Formula, Symmetry, Case, Functional, Remark, Result
SrCoSi (strontium cobalt silicide), "P4/nmm, tetragonal", "(100) surface, 3.9 Å thin film", mBEEF, -, electronic density of states near the Fermi level (within about 0.2 eV) 0.660 states/eV per atom
intermetallic YAuBi2(100), "P4/nmm, tetragonal", 9.2 Å thin film, HSE06, doubtful, electronic density of states near the Fermi level (within about 0.2 eV) 0.403 states/eV per atom
WRu5, -, "(10-10) film, about 8 Å thick ({11-20} on the underlying hexagonal axes), with Cu for the outermost Ru", LDA, -, electronic density of states near the Fermi level (within about 0.2 eV) 0.933 states/eV per atom
intermetallic Ir2ZnAl(110), "Fm-3m, cubic", 6.3 Å thin film, optB88-vdW, doubtful, electronic density of states near the Fermi level (within about 0.2 eV) 0.687 states/eV per atom
Mg2Ir3Zn6, -, "(100) film, about 9 Å thick (on the ordered crystal's own axes), with Cd for the outermost Mg", LDA, -, electronic density of states near the Fermi level (within about 0.2 eV) 0.434 states/eV per atom
intermetallic HfZr2Co3(10-10), "P-3m1, trigonal", 7.7 Å thin film, r2SCAN, -, electronic density of states near the Fermi level (within about 0.2 eV) 0.600 states/eV per atom; spin polarization near EF 14.68 %; maximum site-projected spin moment 1.463 μB
intermetallic CoGa2Al6, "P-62m, hexagonal", -, r2SCAN, -, electronic density of states near the Fermi level (within about 0.2 eV) 0.245 states/eV per atom
Ge3Te4, "C2/m, monoclinic", -, GAM, -, electronic density of states near the Fermi level (within about 0.2 eV) 0.412 states/eV per atom
Ta3Al, Cmcm, "(010) surface, 14.2 Å film", r2SCAN, -, electronic density of states near the Fermi level (within about 0.2 eV) 0.728 states/eV per atom
intermetallic Ni2AuIn2(100), "P4/mbm, tetragonal", 13.7 Å thin film, HSE06, -, electronic density of states near the Fermi level (within about 0.2 eV) 0.390 states/eV per atom
BaCu4P2 (barium copper phosphide), "C2/m, monoclinic", "(110) surface, 7.6 Å thin film", HSEsol+SOC, -, electronic density of states near the Fermi level (within about 0.2 eV) 0.217 states/eV per atom
Sc3As2S(010), "Immm, orthorhombic", 10.7 Å thin film, PBEsol, doubtful, electronic density of states near the Fermi level (within about 0.2 eV) 0.256 states/eV per atom
ZrCoSi (zirconium cobalt silicide), "Pnma, orthorhombic", "(100) surface, 16.0 Å thin film", PBEsol, -, electronic density of states near the Fermi level (within about 0.2 eV) 0.775 states/eV per atom
intermetallic Pd2In3, -, "(100) slab, slab thickness of about 11 Å", r2SCAN, doubtful, electronic density of states near the Fermi level (within about 0.2 eV) 0.412 states/eV per atom
intermetallic MgHf4In5(101), "P4/mmm, tetragonal", 6.1 Å thin film, HSE06, -, electronic density of states near the Fermi level (within about 0.2 eV) 0.749 states/eV per atom
intermetallic ScPt2In, -, "(110) slab, approximately 7 Å thick, with Al on the outermost In sites", r2SCAN, doubtful, electronic density of states near the Fermi level (within about 0.2 eV) 0.328 states/eV per atom